Simulation summary

Calculations on free-standing α-Al2O3 in the corundum structure (R-3c, (11-20) slab, thickness = 6 cation layers) (indexing cell 4.8 Å × 4.8 Å × 13.0 Å, H2O uptake of 1 per 36 Å² per side) with LDA on r2SCAN+rVV10 geometries (remark: not checked against measurements) yield a formation energy from bulk corundum (α, R-3c) and free H2O molecules at 0 K of 222.1 meV per cation.